Computed values

1. TiTaCN (space group R3m), (11-20) surface plane, 7.7 Å film: PBEsol density of states within about 0.2 eV of the Fermi level 0.421 states/eV per atom
2. intermetallic PdNi3 (space group Pmmm), (1 1 0) surface plane, 8.3 Å film: PBEsol surface energy 1.99 J/m²
3. SnO, F substituting for O in a sheet, 12.5% F: PBEsol work function 2.99 eV
4. Ga3AlO6 (space group R3), Ge substituting for Ga (site 2 of 3), 16.7% Ge: mBJ net spin moment of the cell 1 μB, largest spin moment on one atom 0.466 μB